Sn2CGe (P3m1) / MACE-MPA-0 (machine-learned potential) / formation energy from the elements: 0.6 eV/atom
HfZr3Si8 (Amm2) / DFT (PBE) / formation energy from the elements: -0.6 eV/atom
Ag2ZnSnO4 (P-3m1) / DFT (PBEsol) / formation energy from the elements: -0.8 eV/atom
Bi7AsSe4 (P3m1) / PBE+D3(BJ) / formation energy from the elements: -0.2 eV/atom
Ce3Hg (I4/mmm) / PET-OMat-S (machine-learned potential) / formation energy from the elements: -0.1 eV/atom
cubic CsPbCl3 / PET-MAD-S 1.6+D3(BJ) (machine-learned potential) / formation energy from the elements: -1.8 eV/atom
PtCoNi2B2 (Fmm2) / PET-OMat-S (machine-learned potential) / formation energy from the elements: -0.2 eV/atom
Mg4As2O9 (P-3c1) / DFT (PBE) / formation energy from the elements: -2.0 eV/atom